[r²SCAN] Cu in Fm-3m, ordered alloy with Al on 1 of 16 Cu sites, neutral Cu15Al cell of symmetry Im-3m, in tension along [110], other stresses relaxed: distance between the Cu-Cu neighbours that the load stretches most (at 7.5% tensile strain) = 2.744 Å, distance between the Cu-Cu neighbours that the load stretches most (at 8.1% tensile strain) = 2.762 Å, distance between the Cu-Cu neighbours that the load stretches most (at 8.8% tensile strain) = 2.780 Å, distance between the Cu-Cu neighbours that the load stretches most (at 10% tensile strain) = 2.818 Å